DFT results

PBE gives the manganese iron boride MnFe3B4 (Pm, #6) an E_f of -0.4 eV/atom. r2SCAN+rVV10 gives lanthanum yttrium oxide (LaYO3) (P3m1, #156) an E_f of -3.8 eV/atom.